First-principles data

Crystal	Symmetry	Theory	Energy of formation [eV/atom]
monoclinic FeS2O6F2	C2	r²SCAN+U	-1.69